First-principles data

Q: What does DFT-PBEsol give for triclinic GeHfN4O2Si2 (space group P1, no. 1)?
A: The hole mass (harmonic mean over directions) is 1.528 m_e.

Q: What does DFT-PBEsol give for a trigonal Hg2STe(11-20) slab (space group P3m1, no. 156) (4.4 Å film)?
A: The electron affinity is 3.8 eV.

Task: estimate the DFT-PBEsol result for orthorhombic N4NbZr3 (space group Cmmm, no. 65).
Answer: lattice constant a 6.365 Å, lattice constant b 9.015 Å and lattice constant c 3.191 Å

Task: estimate the DFT-PBE result for a tetragonal CuRu2Ti(1 1 0) slab (space group P4/mmm, no. 123) (8.7 Å film).
Answer: density of states within about 0.2 eV of the Fermi level 1.137 states/eV per atom